First-principles data

crystal  symmetry  system  method  remark  E_surf [J m⁻²]
tetragonal Fe8N(101) slab  I4/mmm  d_slab = 8.3 Å  HSE06  doubtful: it includes the strain energy of another functional's geometry  2.22